r2SCAN predicts that the (112) surface plane of tetragonal BaCaSi4 in I-4m2 has a surface energy of 0.54 J/m2.
PBEsol gives the (01-18) surface plane of rhombohedral Hf6InN4 in R-3m a surface energy of 1.81 J/m2.
r2SCAN predicts that the (010) surface plane of monoclinic Pd3Si2 in P21/m has a surface energy of 1.30 J/m2.
r2SCAN+U predicts that triclinic NiO6V2 in P-1 (remark: the magnetic order is undecided) has a largest atomic moment of 1.67 μB, a magnetisation of 0.24 T and a lead of parallel spins over the best other order of -1 meV per magnetic atom.